Computed values

PET-OMAD-S (machine-learned potential) gives trigonal Ta<sub>2</sub>N [P-31m] a V/N of 13.1 Å^3/atom. DFT (PBEsol) gives the (1 0 0) surface plane of orthorhombic Ir<sub>3</sub>Co [Imm2] (film thickness 4.0 Å) a DOS within ~0.2 eV of E<sub>F</sub> of 1.774 states/eV per atom, an electron spin polarization in an energy window around E<sub>F</sub> of -16.62 % and a largest local magnetic moment (spin contribution) of 1.863 μB. DFT (PBEsol) gives a sheet of SnPS3 an ionization energy of 5.68 eV. HSE06+D3 predicts that monoclinic InRhF<sub>6</sub> [C2/m] has a computed E<sub>gap</sub> of 3.99 eV. DFT (PBEsol) gives Ga substituting for Al (next to 4 Al and 8 Ti) in Ti3TaAl4 [P4/mmm] (1 in 16) a DOS within ~0.4 eV of E<sub>F</sub> of 0.776 states/eV per atom. DFT (r2SCAN) predicts that the point defect B<sub>C</sub> (next to 6 Zr) in trigonal ZrTaCSn [P-3m1] (substituted fraction x = 1/8) has an a-axis lattice constant of 3.347 Å, a c of 14.03 Å, an average distance from the dopant site to its 6 nearest neighbors of 2.339 Å and a lattice volume change on a per-atom basis of 1.041 %. hybrid DFT (HSE06) gives monoclinic La<sub>3</sub>Rh<sub>18</sub>Ga<sub>2</sub>Si<sub>10</sub> [C2] (near configuration) a DOS within ~0.4 eV of E<sub>F</sub> of 0.276 states/eV per atom. vdW-DF-cx predicts that a neutral Au vacancy (13-fold site) in Au4CuGa2 [Pbam] (28-atom cell) has a DOS within ~0.4 eV of E<sub>F</sub> of 0.310 states/eV per atom. DFT (r2SCAN) predicts that triclinic Ta<sub>5</sub>Pd [P-1] has a DOS within ~0.4 eV of E<sub>F</sub> of 0.723 states/eV per atom, a Voigt–Reuss–Hill shear modulus of 70.67 GPa, a polycrystalline Young's modulus (Hill) of 190.7 GPa, a Hill-averaged Poisson ratio of 0.349, a speed of sound (longitudinal, polycrystalline) of 4.363 km/s and a polycrystalline transverse sound velocity of 2.101 km/s. EAM (force field) predicts that trigonal TiTa<sub>2</sub>Mo<sub>6</sub> [P-31m] (remark: without LO-TO splitting) has a maximum zone-center phonon frequency (no LO-TO splitting) of 273 cm^-1. WC predicts that Cr substituting for Ni in Ba3NiO4 [R-3c] (1 in 4) has a net magnetic moment of the simulation cell (spin only) of 8 μB and a largest local magnetic moment (spin contribution) of 2.072 μB. HSE12s gives an isolated sheet of monoclinic Mo<sub>3</sub>S<sub>3</sub>SeTe<sub>2</sub> [Cm] (2 monolayers) a computed minimum vertical band gap of 0.923 eV and a directionally averaged hole effective mass (harmonic mean) of 0.728 m_0. optB86b-vdW predicts that a neutral N vacancy (site 5 of 5) in Ga2B3N5 [Cm] (30-atom cell) (remark: doubtful: the moment doesn't fit the electron count, so bands are partly filled on this k-mesh) has a net magnetic moment of the simulation cell (spin only) of 0.509 μB and a largest local magnetic moment (spin contribution) of 0.069 μB. r2SCAN+D3(BJ) gives the neutral point defect V<sub>Pt</sub> (site 4 of 4) in trigonal ordered PtS<sub>0.75</sub>Te<sub>1.25</sub> [P3m1] (36 atoms/cell) a mean outward displacement of first-shell atoms from the defect site of 0.227 Å and a maximum displacement of a host atom from its unrelaxed position of 1.227 Å. DFT (PBEsol) predicts that rhombohedral MgLaPt<sub>4</sub>Al<sub>2</sub> [R-3m] has a DOS within ~0.4 eV of E<sub>F</sub> of 0.383 states/eV per atom. optB88-vdW predicts that the (11-20) surface plane of rhombohedral AuGaS<sub>2</sub> [R-3m] (film thickness 3.6 Å) has an E<sub>vac</sub> − E<sub>CBM</sub> of 4.20 eV. HSE12s predicts that the (1 0 1) surface plane of tetragonal CaFe<sub>2</sub>Si<sub>2</sub> [I4/mmm] (film thickness 10.8 Å) has a magnetic moment of 1.11 μB/atom. hybrid DFT (HSE06) predicts that the neutral point defect V<sub>Zr</sub> in cubic ZrNH [F-43m] (48 atoms/cell) has a computed widest DOS gap near the Fermi level E<sub>F</sub> of 2.251 eV and a computed HOMO-LUMO energy gap ΔE<sub>HL</sub> of 0.000 eV. SCAN+rVV10 gives Ba2MgGa7 [P-4m2] a DOS within ~0.4 eV of E<sub>F</sub> of 0.297 states/eV per atom. AM05 predicts that Co3CuAl4 [P2/m] has a DOS within ~0.2 eV of E<sub>F</sub> of 0.558 states/eV per atom. optB88-vdW predicts that Li6AgPdGa4Al6 [P-62m] has a DOS within ~0.4 eV of E<sub>F</sub> of 0.284 states/eV per atom. DFT (PBEsol) gives rhombohedral Na<sub>2</sub>AgSbBr<sub>6</sub> [R3] a computed widest DOS gap near the Fermi level E<sub>F</sub> of 1.692 eV and a computed HOMO-LUMO energy gap ΔE<sub>HL</sub> of 1.692 eV. HISS predicts that tetragonal Co<sub>3</sub>CuAl<sub>2</sub> [P4mm] has a magnetic moment of 0.85 μB/atom. hybrid DFT (HSE06) predicts that FeCo5Al4 [P4/mmm] has a DOS within ~0.2 eV of E<sub>F</sub> of 0.165 states/eV per atom, an electron spin polarization in an energy window around E<sub>F</sub> of 17.34 % and a largest local magnetic moment (spin contribution) of 3.233 μB.